{"compound": "α-cristobalite SiO2(101) with 4.9 single silanols per nm²", "system": "surface O atom (bonded to H and Si, and to Mg of the adsorbate; level with the adsorbate-free surface's top heavy atom) beside the adsorbed product of the step O-Mg(C5H5)* + NH3 → O-Mg(NH2)* + CpH (earlier: MgCp2 binds at O-H and loses Cp as CpH), coverage 0.61 per nm²", "method": "r²SCAN on r²SCAN+rVV10 geometries", "remark": "the product may have lower forms", "Bader charge of O (ground state) [e]": -1.46, "Bader charge of O (with the core hole, counting its charge) [e]": -0.91}
{"compound": "monoclinic HfO2", "space_group": "P2_1/c", "system": "B_i, charge +3", "method": "r2SCAN", "Bader charge of O (one atom 3.1 Å from the defect's centre) [e]": -1.33, "Bader charge of Hf (one atom 3.4 Å from the defect's centre) [e]": 2.65, "Bader charge of O (one atom 3.4 Å from the defect's centre, the lower in value of 2 sorts there) [e]": -1.35, "Bader charge of O (one atom 3.4 Å from the defect's centre, the higher in value of 2 sorts there) [e]": -1.28, "Bader charge of O (one atom 3.5 Å from the defect's centre) [e]": -1.34, "Bader charge of Hf (mean over 2 atoms 3.5 Å from the defect's centre) [e]": 2.67}
{"compound": "amorphous Al2O3 with a surface OH density of 7.2 nm⁻²", "system": "surface O atom (bonded to H and 2 Al; donating an H bond to Cl; 2.5 Å below the adsorbate-free surface's top heavy atom) beside intact adsorbed HfCl4, coverage 0.90 per nm²", "method": "r²SCAN on r²SCAN+rVV10 geometries", "remark": "one small patch, and a learned potential made the glass; the surface is metastable, as it has a lower form; a bond of the surface opens", "Bader charge of O (ground state) [e]": -1.53, "Bader charge of O (with the core hole, counting its charge) [e]": -0.93}